Computed values

HSE06 on r2SCAN geometries predicts that an O atom (bonded to 2 In and 2 Zn; 3.58 Å from the defect) at an O vacancy (charge 0; the missing O was bonded to 1 Ga and 2 Zn; nearest metals Ga at 1.4 Å, Zn at 1.8 Å, Zn at 1.9 Å, Ga at 2.9 Å and Ga at 3.0 Å) in a-InGaZnO$_4$ cooled at a rate of 3 × 10¹² K/s (remark: such values missed their lab check; a learned potential made the glass) has a quadrupole coupling C_Q of ¹⁷O of -2.14 MHz.